{"compound": "LaCu2Ga2", "space_group": "P4/nmm", "system": "using the LaRh2Ga2 cell parameters", "method": "DFT-PBEsol", "density of states within about 0.2 eV of the Fermi level [states/eV per atom]": 0.656}
{"compound": "Fe7Mn", "space_group": "Cmmm", "method": "MACE-MPA-0 (machine-learned potential)", "shear modulus (Hill average) [GPa]": 89.58, "Young's modulus (Hill average) [GPa]": 227.5, "Poisson's ratio (Hill average)": 0.270, "longitudinal speed of sound in a polycrystal [km/s]": 5.992, "transverse speed of sound in a polycrystal [km/s]": 3.365, "elastic Debye temperature [K]": 491.1}
{"compound": "KMgBiI6", "space_group": "P312", "system": "(0001) plane strained biaxially by +0.5%", "method": "DFT-PBEsol", "volume [Å³/atom]": 43}
{"compound": "ZrV2C2", "space_group": "Immm", "method": "PET-MAD-S 1.6 (machine-learned potential)", "volume [Å³/atom]": 13}